Calculated properties

clean Cu(111), ordered monolayer of the carboxylic acid C7H6O2 (R-COOH → RCOO* + ½ H2, R = phenyl), molecules packed at 3.64 per nm², 1 to a cell by optB88-vdW on rev-vdW-DF2 geometries (remark: not checked against measurements; noisy by about 0.05 eV) → work function Φ of the uncoated substrate 5.08 eV